Calculated properties

We ran DFT-HSE06 on tetragonal P42/nmc Hf₀.₅Zr₀.₅O₂ (stress-free, one quasi-random Hf16Zr16O64 cell) and found that its shortest edge of the pseudocubic cell is 5.066 Å, its middle edge of the pseudocubic cell is 5.066 Å and its longest edge of the pseudocubic cell is 5.194 Å.

We ran DFT-PBEsol on Mn-doped monoclinic Hf₀.₅Zr₀.₅O₂ (P21/c) with Mn on 9.38% of cation sites and charge-compensating vacancies on 4.69% of O sites (stress-free, one quasi-random Zr15Hf14Mn3O61 cell) (remark: not checked against measurements) and found that its shortest edge of the pseudocubic cell is 5.131 Å, its middle edge of the pseudocubic cell is 5.150 Å and its longest edge of the pseudocubic cell is 5.292 Å.

When the polar o-phase of HfO₂ (Pca2₁) (clamped to the polar phase's (011) plane at -3% biaxial strain, in its own lowest orientation) is calculated with DFT-r2SCAN (remark: not checked against measurements), the shortest edge of the pseudocubic cell is 5.040 Å, the middle edge of the pseudocubic cell is 5.046 Å and the longest edge of the pseudocubic cell is 5.089 Å.

We ran r2SCAN+rVV10 on Al-doped polar orthorhombic Hf₀.₅Zr₀.₅O₂ (Pca2₁) with Al on 6.25% of cation sites and charge-compensating vacancies on 1.56% of O sites (clamped to the polar phase's (111) plane at -2% biaxial strain, in its own lowest orientation, one quasi-random Hf15Zr15Al2O63 cell) (remark: not checked against measurements; the best-oriented polar phase is strongly distorted) and found that its shortest edge of the pseudocubic cell is 5.026 Å, its middle edge of the pseudocubic cell is 5.045 Å and its longest edge of the pseudocubic cell is 5.216 Å.